Computed values

Task: estimate the DFT-r2SCAN result for Hg₃FrF₉ (space group No. 191).
Answer: V/N 19.4 Å^3/atom

Task: estimate the DFT-r2SCAN result for Zn₂Ti₆CN (space group No. 225).
Answer: intensity reflection coefficient at 450 nm 51 %, intensity reflection coefficient at 550 nm 54 %, intensity reflection coefficient at 633 nm 56 % and intensity reflection coefficient at 650 nm 57 %

Q: What does r2SCAN+rVV10 give for NaAuUSe3 (space group Cmcm)?
A: The theoretical band-gap energy is 0.48 eV.

Q: What does DFT-r2SCAN give for Cu₄Zr₃Si₂ (space group No. 189)?
A: The interband contribution to ε_2 at 3 eV is 14 and the interband contribution to ε_2 at 5 eV is 10.

Q: What does DFT-r2SCAN give for TaW4Mo3 (space group Pmmm)?
A: The G-modulus is 136 GPa, the tensile modulus is 353 GPa, the Poisson's ratio (μ) is 0.30, the mass density is 15.6 g/cc, the bulk modulus (K) is 288 GPa and the elastic anisotropy index Aᵁ is 0.10.

Task: estimate the DFT-r2SCAN result for Zn₄AsNBr₂ (space group No. 82).
Answer: V_zz at the Zn nucleus -16.0 ×10²¹ V/m², quadrupole asymmetry parameter for zinc 0.32, magnitude of the Zn quadrupole coupling constant 47.1 MHz, max. NQR freq. (Zn) 13.9 MHz, V_zz at the As nucleus 2.09 ×10²¹ V/m² and quadrupole asymmetry parameter for arsenic 0.00

Task: estimate the DFT-r2SCAN result for ScAg₅F₈ (space group No. 5).
Answer: m* of holes at 10° from the c-axis 14 mₑ and b-axis hole effective mass 16 mₑ

Task: estimate the DFT-r2SCAN result for Pt2CuAu (space group C2/m).
Answer: ρλ along the worst axis 12.9 ×10⁻¹⁶ Ω m²

Q: What does DFT-r2SCAN give for UAlPb₂S₆ (space group No. 14)?
A: The maximum spin moment within an atomic sphere is 1.20 μB, the avg. spin splitting (VBM − 1 eV to VBM) is 0.013 eV, the average spin splitting in the lowest 1 eV of unoccupied states is 0.013 eV and the energy of the lowest competing magnetic order relative to the lowest altermagnetic order is -0.1 meV per magnetic atom.

Q: What does DFT-r2SCAN give for Cu₄Pd₃Ti₂ (space group No. 12)?
A: The average QTAIM charge of Ti is 1.51 e, the average QTAIM charge of Pd is -0.75 e and the average QTAIM charge of Cu is -0.19 e.

Task: estimate the r2SCAN shifted to the HSE06 gap result for Zn₂Ag₃F₈ (space group No. 12).
Answer: n_∞ 2.37, high-frequency dielectric constant 5.60, n(589 nm) 1.59, long-wavelength birefringence 1.518, birefringence (λ = 589 nm) 0.422 and direct absorption onset at α = 1 μm⁻¹ 0.77 eV

Q: What does DFT-r2SCAN give for AuCu₄Er (space group No. 216)?
A: The N(E_F) including spin-orbit coupling is 0.54 per eV per atom.

Task: estimate the r2SCAN+U result for KPuSn2Cl8 (space group P-1).
Answer: saturation magnetic polarisation J_s 0.15 T

Q: What does r2SCAN shifted to the HSE06 gap give for AgSnSeF (space group P4/nmm)?
A: The n_⊥c (λ = 589 nm) is 5.02 and the real part of the refractive index for E ∥ c at 589 nm is 3.23.

Q: What does DFT-r2SCAN give for Rh₅WZr₆ (space group No. 71)?
A: The theoretical band-gap energy is 0.00 eV.

Q: What does DFT-r2SCAN give for RhZnCsF₆ (space group No. 74)?
A: The formation energy relative to the convex hull is 0.0 meV atom⁻¹, the cohesive energy is 3.85 eV/atom and the mass density is 4.84 g/cc.

Q: What does DFT-r2SCAN give for Zn₁₂Au₇La₂ (space group No. 147)?
A: The nearest-neighbour Au–Zn distance is 2.59 Å and the nearest-neighbour La–Au distance is 3.27 Å.

Task: estimate the r2SCAN+rVV10 result for SnK₂Te₃ (space group No. 64).
Answer: G-modulus 10.9 GPa, tensile modulus 27.3 GPa, Poisson's ratio (μ) 0.26, mass density 4.49 g/cc, bulk modulus (K) 18.6 GPa and elastic anisotropy index Aᵁ 0.68

Task: estimate the r2SCAN+U+rVV10 result for CsBaFe2Cl8 (space group C2/m).
Answer: E_form -1.71 eV/atom

Task: estimate the DFT-HSE06 result for TcLiRbBr₆ (space group No. 163).
Answer: theoretical band-gap energy 2.87 eV

Q: What does r2SCAN+rVV10 give for LiBBr₄ (space group No. 112)?
A: The E_form is -0.92 eV/atom.

Q: What does DFT-r2SCAN give for In₄YLa (space group No. 44)?
A: The E_form is -0.60 eV/atom.

Q: What does r2SCAN+rVV10 give for Ag3RuCl8 (space group R-3m)?
A: The maximum spin moment within an atomic sphere is 1.22 μB.

Task: estimate the DFT-r2SCAN result for Ni2Ga2Si (space group P-3m1).
Answer: 3p-projected electron count per Si site in the occupied bands 2.8 and occupied Si 3p band center relative to the Fermi level -5.05 eV